First-principles data

compound  space group  system  theory  remark  result
Pca21-phase ZrO2 doped with 3.12% Y and 3.12% Gd (cation-site basis) and containing 1.56% compensating O vacancies (O-site basis)  -  0 GPa, Zr30YGdO63 quasirandom supercell, single configuration, single domain, 1-axis on the long axis, 3-axis on the polarization vector as defined from cubic fluorite  DFT-PBEsol  not checked against measurements  piezoelectric modulus e33 -1.46 C/m2; piezoelectric modulus e31 -1.19 C/m2; piezoelectric modulus e32 -1.70 C/m2; piezoelectric modulus e15 -0.19 C/m2; piezoelectric modulus e24 0.74 C/m2
ordered Mg0.25Zn0.75Se  P-43m  rhenium on the zinc site, chemically ordered alloy  DFT-r2SCAN  the spin is unsure  N_unpaired (q = +3) 2; N_unpaired (q = +2) 1; N_unpaired (q = 0) 1; N_unpaired (q = -1) 4; on-site magnetic moment of Re in the +3 charge state, integrated over the PAW sphere 1.41 μB; on-site magnetic moment of Re in the +2 charge state, integrated over the PAW sphere 0.76 μB
gaseous C9H27B3N6 (SMILES CN(C)B1N(C)B(N(C)C)N(C)B(N(C)C)N1C)  -  from the crystal, s.g. P-1, 2 f.u./primitive cell  rev-vdW-DF2  -  harmonic wavenumber of the lowest-frequency vibrational mode 50 1/cm
O diffusion along the Σ5 (210)[001] symmetric tilt grain boundary in fcc Ir  -  -  DFT-PBEsol  the same calculation in r2SCAN missed its lab check  diffusion activation energy along [001], including any defect formation 1.18 eV; diffusion activation energy along [1-20], including any defect formation 1.18 eV; activation energy difference relative to bulk diffusion, along the easiest direction -1.47 eV; segregation-corrected activation energy difference, Qgb + E_seg − Q_bulk (easiest direction) -3.03 eV
amorphous indium gallium zinc oxide with an atomic ratio of In:Ga:Zn = 3:1:1  -  O atom (bonded to 2 In and 1 Ga at 1.87 to 2.13 Å), defect-free, melt-quenched sample 7  DFT-r2SCAN  such values missed their lab check; a learned potential made the glass  ¹⁷O quadrupole coupling constant (C_Q) 3.95 MHz; electric-field-gradient (EFG) asymmetry η 0.43
beta-Ga2O3  -  osmium on the gallium site, 6-coordinate Ga site, mean Ga–O bond length 2.00 Å, spin-only moments 2 μB (charge +1) and 1 μB (charge 0)  DD-r²SCAN  the host also self-traps holes; such values missed their lab check  vertical transition energy for radiative hole capture, initial charge state 0 3.19 eV; vertical photoionization energy for hole emission from charge state +1 4.92 eV
(Lu, Ta) co-doped anatase TiO2 (1 Lu_Ti + 1 Ta_Ti in 16 f.u.)  -  lowest-energy config. found, stress = 0, SG Pm, ideal anatase axes a ≤ b  DFT-PBEsol  not checked against measurements; the cell is polar, so this may be a frozen ferroelectric's response; includes local shifts around the defects  formal-charge ionic polarization 1.5 μC cm⁻²
WSe2  -  Se PKA, polytype 2H, knock-on atom with 3 bonds to W, 150-atom box at 0 K, r2SCAN+rVV10 cell parameters, knock-on direction roughly 3° from [10-10] and 65° away from heading toward a bonded neighbor, W atom 3.9 Å ahead lying 1.5 Å off the launch axis, initial kinetic energy 51.4 eV, one simulation  r²SCAN molecular dynamics  -  PKA kinetic energy at t = 695.35 fs 0.20 eV; PKA kinetic energy at t = 1040.34 fs 0.08 eV
amorphous Ga-Zn mixed oxide with a molar Ga-to-Zn ratio of 2:1  -  Ga atom (bonded to 4 O; 3.91 Å from the defect) at an O vacancy holding one H (charge +1; as H on metal; the missing O was bonded to 2 Ga and 2 Zn; nearest metals Zn at 1.9 Å, Ga at 1.9 Å, Zn at 2.4 Å, Ga at 2.4 Å and Zn at 3.4 Å)  LAK on r²SCAN geometries  such values missed their lab check; a learned potential made the glass  ⁷¹Ga quadrupole coupling constant (C_Q) 23.7 MHz
Mg at the coherent Cu(111)/bilayer h-BN interface  -  A = 0.66 nm² per solute, coincidence lattice of 1:1 surface meshes, azimuthal rotation 0°, BN strained by 0.7% and 0.7%  rev-vdW-DF2  the same calculation in r2SCAN missed its lab check; an idealized interface, with no sites tried inside the BN  effect of solute on work of separation, per solute atom, Rice-Wang (positive = cohesion-enhancing, negative = embrittling), Cu-side fracture surface carrying the solute -0.09 eV
gas-phase oxidative addition CuCp + HCl → CuHCpCl  -  -  ωB97X-D3(BJ)  a species has a lower, rearranged form; the path may end in a higher isomer of the product; a species is a high-lying triplet, not what would really form  r(Cl···H) in the product (cleaved bond) 3.52 Å; residual Cl···H Mayer bond order in the product after cleavage of that bond 0.04; length of the newly formed Cu–Cl bond in the product 2.14 Å; Mayer's bond order for the new copper-chlorine bond in the reaction product 0.89; length of the newly formed Cu–H bond in the product 1.52 Å; Mayer's bond order for the new copper-hydrogen bond in the reaction product 0.80
amorphous indium gallium zinc oxide with an atomic ratio of In:Ga:Zn = 2:3:1  -  Ga atom (bonded to 4 O at 1.81 to 1.95 Å), defect-free, melt-quenched sample 7  HSE06 on r²SCAN geometries  such values missed their lab check; a learned potential made the glass  ⁷¹Ga quadrupole coupling constant (C_Q) -27.7 MHz
w-AlN  -  yttrium on the aluminum site neighboring zirconium on the aluminum site, lowest-energy structure taken separately for each charge  DFT-HSE06  not checked against measurements  relaxation volume (charge state -1, electron reservoir at the VBM) 22.7 Å³; relaxation volume (charge state -1, electron reservoir at the CBM) 15.7 Å³; linear strain dependence of the formation energy under in-plane biaxial tension on (001), defect charge -1, Fermi level pinned at the valence band edge -742 meV/%; strain derivative of the defect formation energy for uniaxial stress along [100] (tensile strain positive), charge state -1, EF at the VBM, minimum over defect orientations -275 meV/%; strain coefficient of the formation energy (tension positive) for uniaxial loading along [100] with free lateral relaxation, most positive over orientations, charge -1, Fermi level at EV -258 meV/%
the reaction MoO(acac)* → MoO* + acac* on Mo(321)  -  acac: acetylacetonate  harmonic transition-state theory on RPBE//rev-vdW-DF2  -  log10 of the forward rate coefficient in s⁻¹ at 200 °C 10.9; log10 of the forward rate coefficient in s⁻¹ at 300 °C 11.4; log10 of the forward rate coefficient in s⁻¹ at 400 °C 11.7; 300 °C reverse rate constant per site at unit coverages, log10(k/s⁻¹) 11.1
polar orthorhombic (Pca21) HfO2 with Mg on 3.12% of the cation sites and Mo on 3.12% of the cation sites  -  stress-free, one quasi-random Hf30MgMoO64 cell  DFT (LDA)  -  orientationally averaged static dielectric constant, clamped cell 22.2; long-axis (a) static dielectric constant, strain-clamped 20.0; static dielectric constant along b at fixed strain 24.2; polar-axis (c) static dielectric constant, strain-clamped 22.3
amorphous In-Ga mixed oxide with a molar In-to-Ga ratio of 3:1  -  O atom (neighbours In at 2.04 Å (which has 5 O), In at 2.12 Å (6 O), In at 2.21 Å (6 O)), pristine, quenched model 8, 1 eV broadening, energies calibrated against the measured ZnO peak  r²SCAN with a full core hole  not checked against measurements; a learned potential made the glass  O K-edge σ_abs at peak 1 of 3 0.74 Mb; X-ray absorption cross-section σ at the 2nd of 3 O K-edge peaks 0.91 Mb; O K-edge XANES intensity at the top of peak 3 of 3 (as a cross section) 0.42 Mb
amorphous indium gallium zinc oxide with an atomic ratio of In:Ga:Zn = 2:1:3  -  Zn atom (bonded to 4 O; 3.53 Å from the defect) at interstitial H (charge -1; as H on metal; nearest metals In at 1.9 Å, In at 2.0 Å, In at 3.0 Å, Zn at 3.5 Å and Zn at 3.6 Å)  LAK on r²SCAN geometries  such values missed their lab check; a learned potential made the glass; usually not the lowest form at this charge; includes a lasting rearrangement of the glass  ⁶⁷Zn NQCC (C_Q) 27.9 MHz
the aqueous reaction Si(NH2)3(NHSiF3) + H3PO4 → Si(NH2)4 + SiF3(OP(O)(OH)2)  -  undissociated molecules at 1 mol/L in pure water, no explicit solvent  LC-ωPBE-D3(BJ)/SMD//B3LYP-D4  checked against only a few measurements  Gibbs free energy of reaction at 25 °C 9.0 kJ mol⁻¹
wurtzite GaN  -  scandium on the gallium site neighboring a nitrogen self-interstitial, spin magnetic moments of 1 and 2 μB in charge states +2 and +1, respectively  DD-r²SCAN  the carrier changes its orbital on the way; from an extrapolated curve; such barriers missed their lab check, and real ones can be far lower  classical thermal barrier for hole capture from the 1D configuration-coordinate model, starting charge state +1 0.09 eV; non-radiative hole-capture barrier by Marcus theory, starting from charge state +1 0.10 eV
amorphous indium gallium zinc oxide with an atomic ratio of In:Ga:Zn = 3:2:1  -  O atom (neighbours Ga at 1.82 Å (which has 4 O), Zn at 1.95 Å (4 O), Ga at 1.98 Å (5 O)), defect-free, melt-quenched sample 6  DFT-r2SCAN  not checked against measurements; a learned potential made the glass  initial-state O 1s core-level shift (CLS) from the mean O binding energy in the defect-free film -0.03 eV
a single Al adatom on Al(111) with Ti in a quarter of its top layer  -  -  r²SCAN+rVV10  the added element's arrangement is assumed  adatom–Al bond length (shortest) at the most stable site 2.68 Å; zad − z_top(clean) at the lowest-energy site 1.98 Å; magnitude of the Hirshfeld atomic spin population N↑ − N↓ of the adatom at the minimum-energy site 0.00 μB
In4AsP3  P-43m  I on P's site, an ordered alloy, in the growth that favours it most, with chemical potentials relative to the elements of -1.06 eV for I and -0.7 eV for P  r²SCAN+rVV10 with HSE06 band edges  not converged with the cell's size; not checked against measurements  energy of formation for net charge +2 with the electron chemical potential at the VBM -0.28 eV; formation energy (EF = Eg/2) 0.87 eV
gaseous Cp  -  name: cyclopentadienyl radical  binary-encounter-Bethe (BEB) theory on G0W0 levels//ωB97X-D3(BJ)  not checked against measurements  electron energy at the peak of the ionisation cross section 72 eV
SiH3Cl adsorbed on Si-terminated CoSi2(111) precovered with 3.4 ethylcyclopentadienyl (EtCp) per nm²  -  in-plane cell area 1.49 nm²  RPBE//rev-vdW-DF2  the same calculation in rev-vdW-DF2 missed its lab check on clean surfaces; the layer has a lower arrangement that the search missed  binding energy to the surface (negative if bound) 0.19 eV